Relaxed structures from a DFT study of S on As's site at the Al core of the 30° Shockley partial in AlAs (F-43m)

They can include metastable forms and reference structures, such as a clean host or a free molecule. Learned potentials proposed many of the starting structures, and made any amorphous part.

The defect in the dipole's cell (Al288As287S, net moment 1 μB), relaxed in r2SCAN:
576
Lattice="21.4726 -19.6914 0.9582 20.3661 19.6914 -0.876 0 0 16.0645" pbc="T T T"
As 12.513 9.418 -0.38
Al 14.849 10.229 -0.256
Al 28.77 10.25 -0.311
As 17.217 6.141 -0.208
As 24.187 6.134 -0.176
Al 19.54 6.953 -0.175
Al 26.493 6.957 -0.232
As 19.517 9.411 -0.187
As 26.468 9.409 -0.232
Al 21.837 10.229 -0.181
As 14.877 12.695 -0.23
Al 17.212 13.508 -0.154
Al 24.158 13.511 -0.173
Al 24.258 3.678 -0.121
As 21.842 12.687 -0.144
As 17.276 15.97 -0.064
As 24.192 15.968 -0.095
Al 15.19 0.405 0.034
Al 22.067 0.4 0.023
Al 19.611 16.804 -0.039
As 12.931 -0.437 0.092
Al 26.908 -2.866 0.219
Al 12.98 -2.894 0.27
As 29.341 -6.952 0.38
As 31.685 -3.598 0.362
Al 10.74 -6.253 0.469
Al 31.67 -6.089 0.471
As 10.739 -3.844 0.477
As 8.406 -7.004 0.6
Al 6.133 -2.874 0.725
Al 34.027 -2.812 0.822
As 6.209 -0.409 0.883
Al 3.955 0.429 0.959
As 41.269 -0.423 1.07
Al 38.975 0.409 1.132
As 34.189 -0.34 1.222
As 4.236 2.882 1.21
Al 6.602 3.674 1.279
As 6.655 6.142 1.374
Al 34.545 3.755 1.473
As 34.561 6.188 1.512
Al 9.002 6.928 1.548
Al 11.347 10.262 1.605
As 11.43 2.81 1.662
S 32.24 3.055 1.653
As 13.704 6.134 1.705
Al 29.942 7.023 1.659
As 29.94 9.46 1.679
Al 13.749 3.669 1.778
Al 27.713 3.695 1.827
As 20.708 6.133 1.841
As 27.659 6.15 1.771
Al 16.034 6.951 1.786
Al 23.022 6.951 1.832
As 16.022 9.414 1.764
As 22.993 9.406 1.824
Al 18.35 10.228 1.819
Al 25.306 10.224 1.785
As 25.301 12.676 1.82
As 30.101 -0.403 1.908
As 18.459 2.862 1.887
As 25.422 2.857 1.893
Al 20.775 3.677 1.9
As 18.367 12.689 1.856
Al 20.691 13.511 1.874
Al 23.068 16.807 1.938
As 9.535 -0.596 2.001
As 23.256 -0.423 2.033
Al 18.601 0.407 2.043
Al 25.558 0.4 1.999
As 20.744 15.971 1.962
As 16.301 -0.414 2.086
Al 11.713 0.379 2.058
As 18.75 -16.818 2.212
Al 21.073 -15.986 2.173
As 21.143 -13.526 2.248
Al 21.138 -6.151 2.247
As 21.08 -3.694 2.175
Al 16.427 -2.869 2.202
Al 23.396 -2.878 2.179
Al 16.525 -12.7 2.308
Al 23.47 -12.707 2.256
As 16.524 -10.245 2.33
As 23.493 -10.245 2.282
Al 18.842 -9.426 2.285
Al 25.823 -9.43 2.324
As 18.821 -6.968 2.264
As 25.817 -6.966 2.294
Al 14.177 -6.152 2.344
As 14.128 -3.697 2.291
As 28.108 -3.676 2.269
Al 30.434 -2.826 2.303
Al 32.221 0.698 2.327
Al 28.146 -6.143 2.363
As 30.496 -10.28 2.465
Al 11.895 -9.437 2.461
As 11.879 -6.996 2.49
As 32.84 -6.945 2.509
Al 9.555 -2.959 2.453
Al 7.242 -6.196 2.622
Al 35.182 -6.154 2.721
As 7.253 -3.756 2.691
As 35.234 -3.684 2.806
Al 37.595 -2.889 2.909
Al 7.516 0.4 2.861
As 2.844 -0.419 2.973
Al 0.554 0.417 3.032
As 37.81 -0.431 3.116
Al 35.513 0.362 3.216
As 7.798 2.836 3.29
As 35.62 2.85 3.441
Al 10.174 3.583 3.599
As 10.178 6.074 3.588
As 31.115 6.239 3.64
Al 33.439 7.008 3.55
As 12.512 9.416 3.637
Al 31.131 3.821 3.706
Al 12.507 6.935 3.689
Al 28.779 10.249 3.705
As 14.945 2.853 3.825
As 28.898 2.85 3.805
As 17.212 6.133 3.809
As 24.191 6.136 3.838
Al 19.536 6.948 3.843
Al 26.496 6.965 3.786
As 19.515 9.408 3.829
As 26.472 9.417 3.783
Al 14.845 10.235 3.759
Al 21.836 10.227 3.836
As 14.867 12.705 3.785
Al 24.164 13.511 3.844
As 21.952 2.857 3.917
Al 17.272 3.673 3.877
Al 24.256 3.68 3.894
As 21.846 12.687 3.872
Al 17.203 13.509 3.865
As 24.21 15.972 3.924
As 19.796 -0.419 4.045
As 26.688 -0.424 4.039
Al 22.092 0.402 4.029
Al 28.985 0.371 3.957
As 17.257 15.971 3.96
Al 19.591 16.803 3.98
Al 15.093 0.401 4.073
As 22.216 -16.812 4.174
Al 17.582 -15.992 4.221
Al 24.552 -15.985 4.182
As 17.607 -3.696 4.204
As 24.578 -3.698 4.209
Al 19.912 -2.874 4.173
Al 26.898 -2.872 4.245
As 12.775 -0.429 4.172
As 17.662 -13.531 4.301
As 24.626 -13.523 4.267
Al 19.984 -12.706 4.262
Al 26.964 -12.712 4.329
As 20 -10.246 4.289
As 26.996 -10.244 4.346
Al 22.324 -9.428 4.285
As 15.354 -6.973 4.334
As 22.308 -6.968 4.263
Al 17.662 -6.15 4.273
Al 24.633 -6.156 4.288
Al 12.956 -2.881 4.297
As 13.07 -10.249 4.438
Al 15.378 -9.423 4.35
Al 29.332 -9.428 4.448
As 29.345 -6.947 4.395
As 31.707 -3.591 4.377
Al 10.702 -6.158 4.498
Al 31.675 -6.085 4.484
As 10.659 -3.692 4.517
As 8.4 -6.997 4.615
Al 6.166 -2.897 4.737
Al 34.081 -2.858 4.828
As 6.363 -0.431 4.88
Al 32.283 0.701 4.916
Al 4.055 0.416 4.971
As 41.208 -0.422 5.095
Al 38.913 0.41 5.168
As 4.251 2.875 5.223
As 34.404 -0.442 5.255
Al 6.606 3.681 5.284
As 6.657 6.146 5.385
Al 34.581 3.775 5.494
As 34.6 6.213 5.535
Al 9.002 6.932 5.559
Al 11.345 10.263 5.62
As 11.391 2.783 5.696
As 32.291 3.023 5.665
As 13.693 6.116 5.724
Al 29.953 7.004 5.687
As 29.944 9.444 5.692
Al 13.735 3.646 5.801
Al 27.724 3.692 5.819
As 27.662 6.146 5.781
Al 16.027 6.942 5.801
Al 23.026 6.948 5.848
As 16.017 9.407 5.776
As 22.994 9.404 5.84
Al 18.347 10.222 5.834
Al 25.307 10.218 5.804
As 25.297 12.669 5.841
As 30.279 -0.359 5.947
As 18.468 2.862 5.9
As 25.426 2.859 5.9
Al 20.782 3.677 5.916
As 20.711 6.133 5.856
As 18.365 12.684 5.868
Al 20.689 13.507 5.887
Al 23.06 16.808 5.946
As 16.341 -0.423 6.049
Al 18.631 0.408 6.034
Al 25.531 0.402 6.032
As 20.74 15.968 5.97
As 23.238 -0.424 6.059
As 18.721 -16.816 6.219
Al 21.051 -15.986 6.185
As 21.08 -3.692 6.196
Al 16.443 -2.878 6.204
Al 23.395 -2.878 6.198
Al 11.65 0.374 6.235
As 21.134 -13.525 6.264
Al 16.542 -12.677 6.327
Al 23.462 -12.702 6.272
As 23.491 -10.24 6.297
Al 18.851 -9.416 6.303
Al 25.823 -9.426 6.343
As 18.825 -6.962 6.285
As 25.822 -6.96 6.31
Al 14.191 -6.171 6.348
Al 21.141 -6.149 6.266
As 14.149 -3.719 6.278
As 28.127 -3.665 6.281
Al 30.456 -2.798 6.315
As 16.537 -10.227 6.351
As 11.893 -7.023 6.449
Al 28.152 -6.134 6.379
As 30.495 -10.278 6.479
Al 11.901 -9.46 6.454
As 32.836 -6.946 6.527
Al 7.241 -6.216 6.647
Al 9.543 -3.017 6.628
As 7.234 -3.773 6.733
Al 35.178 -6.16 6.751
As 35.224 -3.696 6.855
Al 37.578 -2.883 6.938
As 2.841 -0.416 6.943
Al 0.552 0.42 7.015
Al 7.354 0.43 6.984
As 9.535 -0.61 7.249
As 37.754 -0.421 7.172
Al 35.459 0.433 7.304
As 7.773 2.855 7.313
As 35.661 2.892 7.481
Al 10.164 3.6 7.631
As 10.171 6.084 7.605
Al 33.433 7.008 7.564
Al 31.113 3.777 7.691
As 31.116 6.219 7.675
Al 12.505 6.938 7.705
As 12.511 9.416 7.652
Al 28.777 10.23 7.72
As 14.969 2.857 7.837
As 28.857 2.884 7.833
As 17.218 6.142 7.824
Al 26.501 6.948 7.804
As 19.515 9.409 7.845
As 26.471 9.401 7.799
Al 14.848 10.226 7.775
As 14.874 12.692 7.801
Al 29.03 0.434 7.91
As 21.957 2.856 7.934
Al 17.287 3.685 7.889
Al 24.266 3.676 7.911
As 24.192 6.131 7.856
Al 19.542 6.951 7.858
Al 21.836 10.225 7.853
As 21.837 12.683 7.889
Al 17.208 13.506 7.879
Al 24.152 13.501 7.861
As 24.172 15.958 7.939
As 26.732 -0.413 8.028
As 17.27 15.967 7.969
Al 19.602 16.803 7.995
As 12.991 -0.465 8.128
As 19.775 -0.416 8.07
Al 15.237 0.411 8.057
Al 22.077 0.4 8.055
As 22.21 -16.81 8.18
Al 24.549 -15.985 8.19
As 17.601 -3.692 8.225
As 24.586 -3.691 8.223
Al 19.907 -2.871 8.192
Al 17.606 -15.984 8.258
As 17.672 -13.522 8.322
As 24.624 -13.523 8.277
Al 19.988 -12.701 8.283
Al 26.963 -12.719 8.345
As 20.006 -10.241 8.307
Al 22.327 -9.424 8.304
As 22.313 -6.965 8.28
Al 24.637 -6.151 8.304
Al 17.659 -6.148 8.292
Al 13.018 -2.927 8.302
Al 26.908 -2.865 8.253
As 26.994 -10.249 8.362
Al 15.372 -9.421 8.369
As 15.348 -6.969 8.357
As 29.341 -6.952 8.412
As 31.691 -3.599 8.398
As 13.059 -10.238 8.46
Al 29.329 -9.431 8.464
Al 10.75 -6.309 8.497
Al 31.669 -6.087 8.502
As 10.781 -3.899 8.501
As 8.408 -7.022 8.629
Al 6.109 -2.902 8.756
Al 34.045 -2.823 8.858
As 6.147 -0.43 8.915
Al 3.906 0.44 9.003
As 41.253 -0.424 9.103
Al 38.962 0.41 9.164
As 4.227 2.886 9.244
As 34.205 -0.376 9.259
Al 6.596 3.678 9.317
As 6.651 6.143 9.409
Al 34.545 3.755 9.517
As 34.59 6.201 9.551
Al 8.998 6.932 9.582
Al 11.345 10.262 9.637
As 11.441 2.817 9.689
As 32.238 3.025 9.684
As 13.707 6.138 9.736
Al 29.955 7.01 9.7
As 29.944 9.451 9.715
As 9.598 -0.619 9.799
Al 13.764 3.675 9.81
As 27.667 6.142 9.806
Al 16.038 6.953 9.819
As 16.021 9.415 9.796
Al 25.313 10.221 9.818
As 30.083 -0.431 9.946
As 18.469 2.864 9.919
As 25.426 2.857 9.927
Al 20.786 3.678 9.933
Al 27.724 3.685 9.865
As 20.714 6.135 9.873
Al 23.029 6.949 9.865
As 22.998 9.405 9.856
Al 18.35 10.228 9.852
As 18.364 12.689 9.889
As 25.305 12.674 9.851
Al 20.688 13.509 9.908
Al 25.562 0.4 10.032
As 20.736 15.969 9.994
Al 23.057 16.804 9.974
As 16.328 -0.416 10.111
As 23.26 -0.422 10.067
Al 11.794 0.397 10.061
Al 18.622 0.41 10.074
As 18.75 -16.817 10.244
Al 21.068 -15.985 10.207
As 21.083 -3.691 10.21
Al 16.446 -2.872 10.232
Al 23.398 -2.876 10.212
As 21.14 -13.525 10.281
Al 16.532 -12.684 10.343
Al 23.466 -12.706 10.291
As 23.49 -10.245 10.315
Al 18.849 -9.417 10.319
As 18.826 -6.962 10.3
As 25.811 -6.971 10.327
Al 21.142 -6.147 10.281
As 14.152 -3.712 10.325
As 28.098 -3.691 10.3
Al 30.419 -2.836 10.334
Al 32.21 0.67 10.336
As 16.535 -10.232 10.366
Al 25.819 -9.433 10.359
Al 14.189 -6.167 10.376
Al 28.14 -6.151 10.396
Al 9.576 -3.021 10.434
As 30.494 -10.278 10.496
Al 11.902 -9.456 10.495
As 11.894 -7.018 10.52
As 32.838 -6.947 10.541
Al 7.25 -6.206 10.653
As 7.26 -3.757 10.713
Al 35.182 -6.163 10.757
As 35.238 -3.7 10.845
Al 7.501 0.4 10.808
Al 37.592 -2.89 10.944
As 2.814 -0.423 11.008
Al 0.532 0.42 11.066
As 37.81 -0.433 11.152
Al 35.514 0.369 11.248
As 7.821 2.819 11.309
As 35.662 2.853 11.482
Al 10.195 3.591 11.637
As 10.181 6.078 11.616
Al 33.435 7.006 11.575
Al 31.142 3.819 11.735
As 31.109 6.25 11.705
Al 12.511 6.939 11.722
As 12.513 9.418 11.669
Al 28.784 10.246 11.741
As 17.216 6.137 11.84
Al 26.505 6.96 11.818
As 26.476 9.414 11.818
Al 14.847 10.235 11.794
As 14.867 12.703 11.822
As 14.955 2.86 11.856
As 28.893 2.854 11.863
Al 17.281 3.678 11.908
Al 24.268 3.678 11.932
As 24.197 6.135 11.873
Al 19.541 6.951 11.874
As 19.519 9.41 11.86
Al 21.84 10.229 11.867
As 21.849 12.689 11.903
Al 17.203 13.51 11.899
Al 24.168 13.513 11.875
As 24.217 15.974 11.949
Al 28.987 0.375 11.988
As 21.96 2.859 11.954
As 17.257 15.971 11.995
Al 19.591 16.803 12.016
As 19.797 -0.416 12.084
As 26.688 -0.426 12.074
Al 15.115 0.408 12.084
Al 22.095 0.403 12.065
As 22.21 -16.81 12.21
Al 24.548 -15.984 12.22
As 17.609 -3.692 12.244
As 24.575 -3.698 12.243
Al 19.914 -2.872 12.209
As 12.807 -0.432 12.16
Al 17.598 -15.991 12.267
As 17.669 -13.528 12.335
As 24.624 -13.523 12.3
Al 19.986 -12.704 12.298
As 20.002 -10.243 12.324
Al 22.324 -9.426 12.32
As 22.307 -6.967 12.298
Al 24.631 -6.156 12.322
Al 17.664 -6.147 12.309
Al 12.965 -2.888 12.315
Al 26.895 -2.874 12.274
Al 26.962 -12.714 12.367
As 26.995 -10.246 12.379
Al 15.378 -9.42 12.385
As 15.356 -6.97 12.375
As 29.344 -6.951 12.428
As 31.704 -3.593 12.408
As 13.072 -10.248 12.48
Al 29.331 -9.43 12.482
Al 10.707 -6.164 12.511
Al 31.673 -6.085 12.516
As 10.67 -3.699 12.511
As 8.404 -6.997 12.649
Al 6.174 -2.889 12.767
Al 34.082 -2.861 12.858
As 6.382 -0.424 12.863
Al 32.276 0.653 12.927
Al 4.066 0.413 12.976
As 41.206 -0.423 13.136
Al 38.914 0.411 13.202
As 34.415 -0.45 13.289
As 4.259 2.871 13.251
Al 6.62 3.662 13.319
As 6.663 6.133 13.413
Al 34.57 3.764 13.504
As 34.597 6.206 13.562
Al 9.006 6.928 13.595
As 11.415 2.808 13.717
As 32.292 2.98 13.728
Al 29.953 7.009 13.726
As 29.944 9.451 13.741
Al 11.346 10.264 13.653
Al 13.746 3.662 13.834
As 13.702 6.129 13.755
As 27.664 6.146 13.823
Al 16.033 6.949 13.834
As 16.022 9.413 13.81
Al 25.309 10.223 13.834
As 18.466 2.863 13.934
As 25.435 2.86 13.949
Al 20.781 3.677 13.948
Al 27.737 3.691 13.86
As 20.712 6.134 13.889
Al 23.026 6.95 13.879
As 22.996 9.406 13.872
Al 18.351 10.227 13.866
As 18.37 12.687 13.9
As 25.302 12.675 13.871
Al 20.694 13.511 13.919
As 30.27 -0.373 13.985
As 20.75 15.971 14.001
Al 23.074 16.81 13.977
As 16.321 -0.417 14.088
As 23.236 -0.423 14.096
Al 18.616 0.408 14.069
Al 25.531 0.401 14.063
Al 21.056 -15.986 14.228
As 21.078 -3.691 14.232
Al 16.43 -2.872 14.238
Al 23.393 -2.878 14.232
Al 11.646 0.383 14.179
As 18.728 -16.817 14.268
As 21.136 -13.525 14.299
Al 23.463 -12.702 14.308
As 23.491 -10.241 14.331
Al 18.849 -9.416 14.336
As 18.823 -6.961 14.321
As 25.82 -6.963 14.343
Al 21.139 -6.148 14.3
As 14.134 -3.705 14.318
As 28.12 -3.672 14.311
Al 30.445 -2.805 14.342
Al 16.539 -12.679 14.354
As 16.535 -10.228 14.386
Al 25.822 -9.428 14.376
Al 14.182 -6.158 14.381
Al 28.15 -6.139 14.411
As 30.497 -10.281 14.512
Al 11.895 -9.441 14.486
As 11.882 -7 14.487
As 32.836 -6.945 14.559
Al 9.554 -2.965 14.608
Al 7.244 -6.196 14.679
Al 35.177 -6.157 14.787
As 7.248 -3.756 14.759
As 35.221 -3.689 14.893
Al 37.577 -2.883 14.972
As 9.59 -0.586 14.976
As 2.866 -0.415 14.966
Al 0.573 0.418 15.045
Al 7.427 0.413 14.979
As 37.761 -0.421 15.212
Al 35.467 0.427 15.323
As 7.786 2.847 15.344
As 35.637 2.888 15.511
As 10.176 6.079 15.636
Al 33.434 7.019 15.577
Al 10.172 3.59 15.66
Al 31.135 3.769 15.716
As 31.127 6.204 15.725
Al 12.506 6.939 15.738
Al 29.024 0.423 15.933
As 14.963 2.857 15.871
As 28.889 2.879 15.892
Al 17.279 3.683 15.922
As 21.95 2.856 15.969
As 19.762 -0.416 16.105
As 26.729 -0.413 16.063
As 22.222 -16.812 16.215
Al 24.561 -15.989 16.223
Al 19.898 -2.871 16.225
Al 17.599 -15.983 16.299
As 24.629 -13.526 16.308
Al 19.988 -12.702 16.316
As 20.005 -10.243 16.34
Al 22.327 -9.425 16.337
As 22.313 -6.966 16.313
Al 24.637 -6.151 16.336
Al 17.65 -6.144 16.325
As 17.589 -3.688 16.259
As 24.586 -3.691 16.256
As 17.667 -13.524 16.352
Al 26.969 -12.723 16.374
As 26.997 -10.252 16.392
Al 15.368 -9.416 16.399
As 15.338 -6.963 16.391
As 13.052 -10.228 16.492
Al 29.331 -9.433 16.497
